Simulation summary

compound; theory; remark; valence-band offset (film minus the substrate) [eV]; conduction-band offset (film minus the substrate) [eV]
NdScO3(100) (Pnma)/AlGaAs2(112) (P-4m2) [zincblende (110)] interface; r²SCAN+rVV10 with HSE06 band edges; 4f levels left out; -2.96; 1.41